* ordered Hg0.8Cd0.2S (space group I-4m2, #119): DFT-PBEsol (remark: without LO-TO splitting) highest Γ-point phonon frequency 273 cm-1